With r2SCAN, we obtain for Cu5Pd6V in Cmmm a mean Bader basin volume (V) of 9.6 Å³, a mean Bader basin volume (Pd) of 15.9 Å³ and a mean Bader basin volume (Cu) of 11.2 Å³. With r2SCAN, we obtain for AgMgScF6 in P-31c a mean Bader basin volume (Ag) of 20.4 Å³, a mean Bader basin volume (Mg) of 4.5 Å³, a mean Bader basin volume (Sc) of 8.2 Å³ and a mean Bader basin volume (F) of 15.5 Å³. Calculations on AuKNa2S2 in Pnnm with r²SCAN+rVV10 yield a mean Bader basin volume (K) of 20.4 Å³, a mean Bader basin volume (Na) of 9.8 Å³, a mean Bader basin volume (Au) of 33.6 Å³ and a mean Bader basin volume (S) of 33.7 Å³. With r2SCAN, we obtain for CaLaPd8B2 in P6/mmm a mean Bader basin volume (Ca) of 14.6 Å³, a mean Bader basin volume (La) of 19.7 Å³, a mean Bader basin volume (Pd) of 18.5 Å³ and a mean Bader basin volume (B) of 7.2 Å³. With r2SCAN, we obtain for Ag2Ga3Al6 in R-3m a mean Bader basin volume (Ag) of 19.8 Å³, a mean Bader basin volume (Ga) of 19.1 Å³ and a mean Bader basin volume (Al) of 14.0 Å³. With r²SCAN+rVV10, we obtain for wurtzite CdTe a mean Bader basin volume (Cd) of 24.5 Å³ and a mean Bader basin volume (Te) of 44.7 Å³. With r²SCAN+rVV10, we obtain for FNbO3Tl2 in I4mm a mean Bader basin volume (Tl) of 26.8 Å³, a mean Bader basin volume (Nb) of 9.0 Å³, a mean Bader basin volume (O) of 13.5 Å³ and a mean Bader basin volume (F) of 12.7 Å³. With r²SCAN+U, we obtain for ClFeLiMoO4 in P2_1/m a mean Bader basin volume (Li) of 3.3 Å³, a mean Bader basin volume (Fe) of 10.0 Å³, a mean Bader basin volume (Mo) of 10.9 Å³, a mean Bader basin volume (O) of 16.7 Å³ and a mean Bader basin volume (Cl) of 29.8 Å³. With r²SCAN+rVV10, we obtain for La4SnSe2S in Imma a mean Bader basin volume (La) of 23.9 Å³, a mean Bader basin volume (Sn) of 41.1 Å³, a mean Bader basin volume (Se) of 33.9 Å³ and a mean Bader basin volume (S) of 30.6 Å³. With r²SCAN+U, we obtain for AlCrMgO4 spinel in Imma a mean Bader basin volume (Mg) of 5.1 Å³, a mean Bader basin volume (Al) of 3.2 Å³, a mean Bader basin volume (Cr) of 7.6 Å³ and a mean Bader basin volume (O) of 13.4 Å³. Calculations on CsO2Tl in R-3m with r2SCAN yield a mean Bader basin volume (Cs) of 27.9 Å³, a mean Bader basin volume (Tl) of 17.1 Å³ and a mean Bader basin volume (O) of 14.1 Å³. Calculations on AsSc2Sn in Cmcm with r2SCAN yield a mean Bader basin volume (Sc) of 12.1 Å³, a mean Bader basin volume (Sn) of 32.2 Å³ and a mean Bader basin volume (As) of 32.8 Å³.